Simulation summary

crystal  case  method  remark  desorption energy of the etch product [eV]
non-crystalline HfO2 with 6.7 F atoms per square nanometre  reaction Hf(OCH3)2* + 2 F* → Hf vacancy + HfF2(OCH3)2(g) at a top Hf atom (originally bonded to 5 F and 1 O), 1.19 nm² cell  ωB97M-V//r2SCAN+rVV10  not checked against measurements; one patch of a glass that a learned potential made; the surface is metastable, as it has a lower form  5.23
(10-14) NiCl2 surface  reaction Ni(HCOO)2* → Ni vacancy + Ni(HCOO)2(g) at a top Ni atom (originally bonded to 5 Cl), 1.44 nm² cell  ωB97M-V//r2SCAN+rVV10  not checked against measurements; another spin state is close in energy  3.12
bare amorphous Al2O3  reaction Al(CH3COO)3* + 3 H* (on O) → Al vacancy holding 3 H + Al(CH3COO)3(g) at a top Al atom (originally bonded to 3 O), 1.11 nm² cell  ωB97M-V//r2SCAN+rVV10  not checked against measurements; one patch of a glass that a learned potential made  4.25
(100)-oriented β-ZrF4 surface  reaction Zr(hfac)3* + F* → Zr vacancy + ZrF(hfac)3(g) at a top Zr atom (originally bonded to 6 F), 1.54 nm² cell  rev-vdW-DF2//r2SCAN+rVV10  not checked against measurements; a state may be metastable; crowded by its periodic images  1.71